Computed values

According to ωB97X-D3(BJ), the MoCl3F3 + HCl → MoCl4F2 + HF protolysis transition state in the gas phase (reaction path with spin multiplicity 1) has a breaking molybdenum–fluorine bond distance of 2.10 Å, a Mayer bond order of the breaking Mo–F bond of 0.50, a breaking hydrogen–chlorine bond distance of 1.45 Å, a Mayer bond order of the breaking H–Cl bond of 0.60, an interatomic distance R(Mo-Cl) of the incipient bond of 2.78 Å and a Mayer bond order of the forming Mo-Cl bond of 0.57.